Simulation summary

1. monoclinic C21H12OSe2 (P2/c): MACE-MPA-0+D3(BJ) (machine-learned potential) (remark: doubtful: it relaxed to a cell whose proportions differ from the given one's by over 8%) G_VRH 6.43 GPa, E_Hill 17.36 GPa, Poisson's ratio νH in the Hill approximation 0.350
2. Cu2MnTiS4 (Fmm2), on the lattice of Cu2MnZrS4: r2SCAN meta-GGA G_VRH 22.84 GPa, E_Hill 60.93 GPa, largest on-site spin moment 4.350 Bohr magnetons, Poisson's ratio νH in the Hill approximation 0.334, longitudinal wave speed cL in a polycrystal 5.002 km/s, transverse acoustic velocity vT in polycrystalline form 2.498 km/s
3. tetragonal Hf4Pt4TlInSb2 (I-4): PET-OMat-S (machine-learned potential) G_VRH 61.22 GPa, E_Hill 158.7 GPa, elastic stiffness constant C11 199.9 GPa, elastic stiffness constant C12 95.82 GPa, elastic stiffness constant C13 95.08 GPa, elastic stiffness constant C33 197.3 GPa
4. monoclinic Al3SiCP2N (Pm): MACE-MPA-0 (machine-learned potential) G_VRH 56.51 GPa, E_Hill 146.4 GPa, Poisson's ratio νH in the Hill approximation 0.295, hardness (Vickers, empirical estimate) 8.533 GPa, longitudinal wave speed cL in a polycrystal 8.372 km/s, transverse acoustic velocity vT in polycrystalline form 4.511 km/s
5. Ruddlesden–Popper La3Co2O7: MACE-MPA-0 (machine-learned potential) G_VRH 53.93 GPa, E_Hill 142.3 GPa, elastic stiffness constant C11 201.3 GPa, elastic stiffness constant C12 95.70 GPa, elastic stiffness constant C13 100.9 GPa, elastic stiffness constant C33 185.4 GPa
6. trigonal BaMgAg2Nb2O8 (P-3): r2SCAN meta-GGA G_VRH 32.76 GPa, E_Hill 87.59 GPa, elastic stiffness constant C11 147.5 GPa, elastic stiffness constant C12 88.08 GPa, elastic stiffness constant C13 51.91 GPa
7. wurtzite CdO, initially wurtzite: SevenNet-l3i5 (machine-learned potential) G_VRH 19.79 GPa, E_Hill 55.66 GPa, elastic stiffness constant C11 132.0 GPa, elastic stiffness constant C12 91.87 GPa, elastic stiffness constant C13 83.39 GPa, elastic stiffness constant C33 112.8 GPa
8. rhombohedral Sc3FeO6 (R-3): DFT (PBEsol) (remark: not the ground state) G_VRH 76.59 GPa, E_Hill 201.6 GPa, elastic stiffness constant C11 301.5 GPa, elastic stiffness constant C12 118.4 GPa, elastic stiffness constant C13 140.0 GPa, elastic stiffness constant C33 246.8 GPa
9. Mg4HfGeO8 (C2/m): SevenNet-l3i5 (machine-learned potential) G_VRH 66.33 GPa, E_Hill 171.1 GPa, Poisson's ratio νH in the Hill approximation 0.290, longitudinal wave speed cL in a polycrystal 6.723 km/s, transverse acoustic velocity vT in polycrystalline form 3.657 km/s, Debye temperature from elastic constants 539.8 K
10. orthorhombic ordered Na2CuP0.5Sb0.5 (Amm2): PET-OMat-S (machine-learned potential) G_VRH 15.18 GPa, E_Hill 38.74 GPa, Poisson's ratio νH in the Hill approximation 0.276, longitudinal wave speed cL in a polycrystal 3.775 km/s, transverse acoustic velocity vT in polycrystalline form 2.099 km/s, Debye temperature from elastic constants 246.9 K
11. tetragonal RuO4 (I-42m): PET-OMat-S+D3(BJ) (machine-learned potential) G_VRH 8.64 GPa, E_Hill 20.81 GPa, elastic stiffness constant C11 27.60 GPa, elastic stiffness constant C12 -2.01 GPa, elastic stiffness constant C13 6.47 GPa, elastic stiffness constant C33 30.28 GPa
12. monoclinic HfSi3S8 (C2/m): SevenNet-l3i5 (machine-learned potential) G_VRH 36.91 GPa, E_Hill 92.48 GPa, Poisson's ratio νH in the Hill approximation 0.253, longitudinal wave speed cL in a polycrystal 5.451 km/s, transverse acoustic velocity vT in polycrystalline form 3.135 km/s, Debye temperature from elastic constants 387.5 K
13. Pb2BiTaO6 (C2/m): MACE-MPA-0+D3(BJ) (machine-learned potential) G_VRH 38.42 GPa, E_Hill 104.8 GPa, Poisson's ratio νH in the Hill approximation 0.364, longitudinal wave speed cL in a polycrystal 4.273 km/s, transverse acoustic velocity vT in polycrystalline form 1.975 km/s, Debye temperature from elastic constants 267.5 K
14. orthorhombic MnCo5Zn6 (Cmmm): PET-OMat-S (machine-learned potential) G_VRH 52.94 GPa, E_Hill 141.7 GPa, Poisson's ratio νH in the Hill approximation 0.339, longitudinal wave speed cL in a polycrystal 5.068 km/s, transverse acoustic velocity vT in polycrystalline form 2.504 km/s, Debye temperature from elastic constants 363.9 K
15. cubic TiZn7 (Fm-3m): SevenNet-0 (machine-learned potential) G_VRH 11.44 GPa, E_Hill 32.81 GPa, elastic stiffness constant C11 99.34 GPa, elastic stiffness constant C12 75.78 GPa, elastic stiffness constant C13 74.73 GPa, elastic stiffness constant C33 100.5 GPa
16. orthorhombic Co5Ni3Pt2 (Amm2): EAM (force field) G_VRH 62.03 GPa, E_Hill 168.6 GPa, Poisson's ratio νH in the Hill approximation 0.359, longitudinal wave speed cL in a polycrystal 4.770 km/s, transverse acoustic velocity vT in polycrystalline form 2.235 km/s, Debye temperature from elastic constants 331.8 K
17. orthorhombic ordered Cd0.2Hg0.8S0.4Se0.6 (Imm2): PET-OMAD-S (machine-learned potential) G_VRH 13.93 GPa, E_Hill 38.43 GPa, Poisson's ratio νH in the Hill approximation 0.380, longitudinal wave speed cL in a polycrystal 3.113 km/s, transverse acoustic velocity vT in polycrystalline form 1.371 km/s, Debye temperature from elastic constants 153.1 K
18. In5P3As2 (C2): PET-MAD-S 1.6 (machine-learned potential) G_VRH 27.49 GPa, E_Hill 71.69 GPa, Poisson's ratio νH in the Hill approximation 0.304, hardness (Vickers, empirical estimate) 4.150 GPa, longitudinal wave speed cL in a polycrystal 4.388 km/s, transverse acoustic velocity vT in polycrystalline form 2.329 km/s
19. Ga2Al3N5 (C2/m): SevenNet-l3i5 (machine-learned potential) G_VRH 134.0 GPa, E_Hill 339.1 GPa, Poisson's ratio νH in the Hill approximation 0.265, longitudinal wave speed cL in a polycrystal 8.814 km/s, transverse acoustic velocity vT in polycrystalline form 4.982 km/s, Debye temperature from elastic constants 795.1 K
20. cubic Ba2FeH6 (Fm-3m): PET-OMat-S (machine-learned potential) G_VRH 21.61 GPa, E_Hill 55.20 GPa, elastic stiffness constant C11 78.44 GPa, elastic stiffness constant C12 22.64 GPa, elastic stiffness constant C44 18.21 GPa, Poisson's ratio νH in the Hill approximation 0.277
21. Hg2Zn3Te5 (R3m): PET-MAD-S 1.6 (machine-learned potential) G_VRH 18.89 GPa, E_Hill 49.46 GPa, elastic stiffness constant C11 70.17 GPa, elastic stiffness constant C12 29.20 GPa, elastic stiffness constant C13 26.83 GPa, elastic stiffness constant C33 84.14 GPa
22. rhombohedral Mg3WO6 (R3): MACE-MPA-0 (machine-learned potential) G_VRH 73.69 GPa, E_Hill 188.1 GPa, elastic stiffness constant C11 262.6 GPa, elastic stiffness constant C12 104.2 GPa, elastic stiffness constant C13 74.80 GPa, elastic stiffness constant C33 235.0 GPa
23. tetragonal Cd5Cu3 (I4mm): PET-MAD-S 1.6 (machine-learned potential) G_VRH 11.81 GPa, E_Hill 33.77 GPa, elastic stiffness constant C11 129.2 GPa, elastic stiffness constant C12 44.17 GPa, elastic stiffness constant C13 77.85 GPa, elastic stiffness constant C33 77.01 GPa
24. Ti6Nb3FeRu2 (Cmmm): PET-OMat-S (machine-learned potential) G_VRH 57.68 GPa, E_Hill 154.3 GPa, Poisson's ratio νH in the Hill approximation 0.338, longitudinal wave speed cL in a polycrystal 5.727 km/s, transverse acoustic velocity vT in polycrystalline form 2.835 km/s, Debye temperature from elastic constants 376.9 K